First-principles data

At the r²SCAN+D3(BJ) level, the Zr_Bi defect (site 2 of 2) in Bi₃Se₄ (#166) (substitution level 1/12) shows a lattice constant a of 4.327 Å, a lattice constant c of 37.36 Å, a mean distance from the doped site to its 6 nearest neighbours of 2.759 Å and a change in volume per atom of -1.015 %.
According to DFT (r2SCAN), Ag substituting for Au in BaYAu2 (P4/mmm) (1 in 16) has a lattice constant a of 3.738 Å, a lattice constant c of 7.741 Å, a mean distance from the doped site to its 5 nearest neighbours of 3.080 Å and a change in volume per atom of 0.294 %.
According to DFT (r2SCAN), Sn substituting for Al in ScAl2Si (P4/mmm) (1 in 16) has a lattice constant a of 3.945 Å, a lattice constant c of 4.333 Å, a mean distance from the doped site to its 12 nearest neighbours of 3.007 Å and a change in volume per atom of 2.179 %.
According to DFT (PBEsol), the Ra_Ba defect (site 1 of 3) in Ba₅Sb₄ (#14) (substitution level 1/20) has a lattice constant a of 9.882 Å, a lattice constant b of 9.018 Å, a lattice constant c of 8.979 Å, a mean distance from the doped site to its 6 nearest neighbours of 3.626 Å and a change in volume per atom of 0.455 %.
According to DFT (r2SCAN), the Ge_Al defect (site 4 of 7) in Ru₂Pt₅AgAl₇ (#8) (substitution level 1/21) has a lattice constant a of 6.935 Å, a lattice constant b of 4.001 Å, a lattice constant c of 18.84 Å, a mean distance from the doped site to its 10 nearest neighbours of 2.840 Å and a change in volume per atom of 0.141 %.
According to DFT (r2SCAN), MgYPd₄Pb₂ (#12) has a lattice constant a of 8.231 Å, a lattice constant b of 4.744 Å, a lattice constant c of 8.255 Å, a density of 10.41 g/cm³, a mean distance to the nearest neighbour of 2.815 Å and a mean distance from Pb to its 14 nearest neighbours of 3.107 Å.
At the DFT (r2SCAN) level, NaNiSO₄F (#15) (remark: not the ground state) shows a lattice constant a of 6.581 Å, a lattice constant b of 8.524 Å and a lattice constant c of 7.080 Å.
According to r²SCAN+D3(BJ), Mg substituting for Zr in ZrS3 (P21/m) (1 in 8) has a lattice constant a of 5.141 Å, a lattice constant b of 3.650 Å, a lattice constant c of 9.030 Å, a mean distance from the doped site to its 8 nearest neighbours of 2.760 Å and a change in volume per atom of 0.780 %.
According to DFT (r2SCAN), La₃Ag₂NiSn₃ (#189) has a lattice constant a of 7.840 Å, a lattice constant c of 4.203 Å, a density of 7.773 g/cm³, a mean distance to the nearest neighbour of 2.954 Å and a mean distance from Sn to its 12 nearest neighbours of 3.246 Å.
At the DFT (r2SCAN) level, ScAgTe₂ (#160) shows a lattice constant a of 4.260 Å and a lattice constant c of 22.35 Å.
According to DFT (r2SCAN), Au₁₃Cu₂ (#2) has a lattice constant a of 4.983 Å, a lattice constant b of 7.072 Å and a lattice constant c of 7.563 Å.
At the DFT (r2SCAN) level, the Br_Pt defect in pyrite PtN₂ (substitution level 1/8) shows a lattice constant a of 4.901 Å, a mean distance from the doped site to its 6 nearest neighbours of 2.283 Å and a change in volume per atom of 4.579 %.